{"compound": "Cl_O in amorphous In-Ga-Zn-O (In:Ga:Zn = 2:3:1)", "system": "site: O, original coordination: 2 Ga (1.94, 2.06 Å) + 2 In (2.23, 2.37 Å), Fermi level: CBM, reference states: ½Cl₂ and ½O₂", "method": "r2SCAN", "remark": "a learned potential made the glass; not checked against measurements; one site in one model; in a larger cell the conduction band may take its electrons; includes a lasting rearrangement of the glass", "ΔE_f (charge -1) [eV]": 2.46}
{"compound": "F_O in amorphous In-Ga-Zn-O (In:Ga:Zn = 1:3:6)", "system": "site: O, original coordination: 2 Ga (1.87, 1.95 Å) + 2 Zn (1.99, 2.33 Å), Fermi level: CBM, reference states: ½F₂ and ½O₂", "method": "DD-PBE0", "remark": "a learned potential made the glass; not checked against measurements; one site in one model", "ΔE_f (charge +1) [eV]": 0.17, "ΔE_f (charge -1) [eV]": 0.20}
{"compound": "SiHCl adsorbed on Ru/Si-terminated CsCl-type RuSi(110)", "method": "r2SCAN+rVV10//rev-vdW-DF2", "remark": "the same calculation in rev-vdW-DF2 missed its lab check", "reaction energy to form it from the gases SiH₄, HCl and H₂ [eV]": -1.81}
{"compound": "NiCl adsorbed on the CH-precovered (6.4 nm⁻²), Al/Ni-terminated NiAl(110) surface", "system": "lateral cell area: 0.94 nm²", "method": "rev-vdW-DF2", "remark": "this method missed its lab check on clean surfaces; the surface itself rearranges; the layer rearranges into a lower form than its reference", "energy of formation from Ni(s), HCl(g) and H₂(g) [eV]": -0.60, "coverage-induced change in adsorption energy from the clean surface (positive if weaker) [eV]": -0.12}
{"compound": "near-interface H_i at the GaN(0001)/Al₂O₃ interface", "system": "0.6 Å into the amorphous Al2O3 from interface 1, the Ga face, (0001), of GaN against Al2O3, bonded to 1 O at charge +1, bonded to 1 Al at charge -1, Fermi level at the VBM of GaN, against H2 molecules", "method": "HSE06", "remark": "one site in one model; not checked against measurements", "ΔE_f, charge state 0 [eV]": 2.70}
{"compound": "surface-bound MoO(OH)Br₂ on silicon-terminated Mo₃Si(110)", "method": "RPBE//rev-vdW-DF2", "remark": "the same calculation in rev-vdW-DF2 missed its lab check", "formation energy relative to Mo(s), HBr(g), H₂O(g) and H₂(g) [eV]": -2.28}
{"compound": "Ir(cyclo[C(CH₂)CHCHCHCH])* on Ir(211)", "method": "rev-vdW-DF2", "remark": "this method missed its lab check", "energy of formation from Ir(s), CH₄(g) and H₂(g) [eV]": 3.88}
{"compound": "interstitial F in amorphous InGaZnO4", "system": "at a site where it rests at charge -1 as a fluoride ion, with F bonded to Zn at 1.96 Å, Ga at 2.00 Å, Fermi level at the conduction band minimum, against ½F2", "method": "r2SCAN", "remark": "a learned potential made the glass; not checked against measurements; one site in one model", "ΔE_f (charge -1) [eV]": -3.31}
{"compound": "CH₃C(O)CHCHCHC on Rh(211)", "method": "RPBE//rev-vdW-DF2", "remark": "the same calculation in rev-vdW-DF2 missed its lab check", "reaction energy to form it from the gases CH₄, H₂O and H₂ [eV]": 6.94}
{"compound": "CHCHCCHCH adsorbed on Si-terminated HfSi(210) (axes b < c < a)", "method": "r2SCAN+rVV10//rev-vdW-DF2", "remark": "the same calculation in rev-vdW-DF2 missed its lab check", "E_f (vs. CH₄(g), H₂(g)) [eV]": 5.77}
{"compound": "Hf(NH)Br₂ on the Hf/N-terminated (100) surface of HfN", "method": "r2SCAN+rVV10//rev-vdW-DF2", "remark": "the same calculation in rev-vdW-DF2 missed its lab check", "formation energy relative to Hf(s), HBr(g), NH₃(g) and H₂(g) [eV]": -6.56}
{"compound": "CH3CHNHCH3 adsorbed on Co/Si-terminated CoSi2(110)", "method": "optB88-vdW//rev-vdW-DF2", "remark": "the same calculation in rev-vdW-DF2 missed its lab check", "reaction energy to form it from the gases CH₄, NH₃ and H₂ [eV]": 1.28}
{"compound": "SiN(CH₃)₂ on Mo(110)", "method": "rev-vdW-DF2", "remark": "this method missed its lab check", "formation energy relative to CH₄(g), NH₃(g), SiH₄(g) and H₂(g) [eV]": -0.27}
{"compound": "MoO(OH)Br2 adsorbed on Mo/N-terminated β-Mo2N(001)", "method": "r2SCAN+rVV10//rev-vdW-DF2", "remark": "the same calculation in rev-vdW-DF2 missed its lab check", "formation energy relative to Mo(s), HBr(g), H₂O(g) and H₂(g) [eV]": -6.30}
{"compound": "O_i defect in amorphous Ga-Zn oxide, cation ratio Ga:Zn = 1:1", "system": "at a site where it rests at charge 0 as a peroxide ion, with O bonded to Ga at 1.94 Å, Zn at 2.05 Å, Zn at 2.06 Å, and O bonded to Zn at 1.95 Å, Zn at 2.33 Å, Zn at 2.41 Å, Fermi level at the conduction band minimum, against ½O2", "method": "HSE06 (relaxed in HSE06)", "remark": "a learned potential made the glass; not checked against measurements, and a related check on crystals missed; one site in one model", "ΔE_f (charge 0) [eV]": 1.07, "ΔE_f (charge -1) [eV]": -0.02, "ΔE_f (charge -2) [eV]": -1.57}
{"compound": "CCHOH on Ru(0001)", "method": "RPBE//rev-vdW-DF2", "remark": "the same calculation in rev-vdW-DF2 missed its lab check", "reaction energy to form it from the gases CH₄, H₂O and H₂ [eV]": 2.81}